Simulation summary

YGdO₃ (P3m1, trigonal)
functional: r2SCAN meta-GGA
remark: doubtful: it includes the strain energy of another functional's geometry
ΔE_f: -3.8 eV/atom

Zn₃Al₂O₆ (R3m, rhombohedral)
functional: r2SCAN meta-GGA
remark: doubtful: it includes the strain energy of another functional's geometry
ΔE_f: -2.4 eV/atom

Sc₃InGaN₅ (Cm, monoclinic)
functional: DFT (PBEsol)
ΔE_f: -1.2 eV/atom

LiInSnSb₂ (P4̄m2, tetragonal)
functional: DFT (PBE)
ΔE_f: -0.1 eV/atom

AlBAs2 (P-3m1)
functional: r2SCAN+rVV10
remark: doubtful: it includes the strain energy of another functional's geometry
ΔE_f: 0.2 eV/atom

In₅GaN₆ (P31m, trigonal)
functional: r2SCAN+D3(BJ)-ATM
ΔE_f: -0.2 eV/atom

InB₅N₅P (P3m1, trigonal)
functional: r2SCAN+rVV10
ΔE_f: -0.2 eV/atom

ordered W₀.₅Mo₀.₅Si₂ (P2, monoclinic)
functional: DFT (PBE)
remark: doubtful: it includes the strain energy of another functional's geometry
ΔE_f: -0.3 eV/atom

In2Ga2As3Sb (R3m)
functional: SevenNet-l3i5 (machine-learned potential)
ΔE_f: -0.2 eV/atom

ordered Cd₀.₇₅Zn₀.₂₅Se (P3m1, trigonal)
functional: PET-OMat-S (machine-learned potential)
ΔE_f: -0.6 eV/atom

CaCrF₄ (I4/mcm, tetragonal), FM
functional: r2SCAN meta-GGA
remark: doubtful: it includes the strain energy of another functional's geometry
ΔE_f: -3.5 eV/atom

VNbO₄ (Cmmm, orthorhombic)
functional: DFT-LDA
remark: doubtful: it includes the strain energy of another functional's geometry
ΔE_f: -2.8 eV/atom

Co3NiHf4 (Im-3m)
functional: PET-OMat-S (machine-learned potential)
ΔE_f: -0.4 eV/atom

Mn₂PtGa (Pmmm, orthorhombic)
functional: MACE-MPA-0 (machine-learned potential)
ΔE_f: -0.3 eV/atom

Fe₃Pt₂ (P4/mmm, tetragonal)
functional: DFT (PBE)
ΔE_f: -0.2 eV/atom

In₂GaAl₂As₅ (R3m, rhombohedral)
functional: PET-MAD-S 1.6 (machine-learned potential)
ΔE_f: -0.5 eV/atom

Co₂Cu₃ (R3̄m, rhombohedral)
functional: r2SCAN meta-GGA
remark: doubtful: it includes the strain energy of another functional's geometry
ΔE_f: 0.1 eV/atom

Pb₂SiN₄ (Imma, orthorhombic)
functional: DFT (PBE)
remark: doubtful: it includes the strain energy of another functional's geometry
ΔE_f: 0.5 eV/atom

TaMoC₂ (P4/mmm, tetragonal)
functional: DFT-LDA
remark: doubtful: it includes the strain energy of another functional's geometry
ΔE_f: -0.3 eV/atom

K₃Ca₂SbO₆ (Fddd, orthorhombic)
functional: MACE-MPA-0+D3(BJ) (machine-learned potential)
ΔE_f: -2.3 eV/atom

CsPbI₂Br (P4/mmm, tetragonal)
functional: DFT-LDA
ΔE_f: -1.3 eV/atom

GeSSe (P6₃mc, hexagonal)
functional: PBE+D3(BJ)
ΔE_f: -0.2 eV/atom

SnPdSe₄ (P2/m, monoclinic)
functional: rev-vdW-DF2
ΔE_f: -0.3 eV/atom

ordered HgS₀.₅Te₀.₅ (P3m1, trigonal)
functional: DFT (PBE)
ΔE_f: -0.1 eV/atom